Formula  Symmetry  Case  Functional  Remark  Total magnetization of the cell [Bohr magnetons]  Largest single-site spin moment (m$_{max}$) [Bohr magnetons]
InAlPAs  R3m, no. 160  neutral vacancy on the As sublattice (V$_{As}$) (next to 3 Al and 1 In), 32-atom simulation cell  DFT (PBE)  doubtful: the moment doesn't fit the electron count, so bands are partly filled on this k-mesh  0.857  0.051
WMoSe$_4$  P$\bar{6}$m2, no. 187  neutral vacancy on the W sublattice (V$_{W}$), 24-atom simulation cell  rev-vdW-DF2  doubtful: the moment doesn't fit the electron count, so bands are partly filled on this k-mesh  0.748  0.102
InGaO$_3$  R32, no. 155  neutral vacancy on the In sublattice (V$_{In}$), 40-atom simulation cell  DFT (PBEsol)  -  3  0.407
GaAl$_2$PAs$_2$  P3m1, no. 156  neutral P self-interstitial (P$_{i}$), 24-atom simulation cell  PBEsol+D3(BJ)  doubtful: the moment doesn't fit the electron count, so bands are partly filled on this k-mesh  0.556  0.066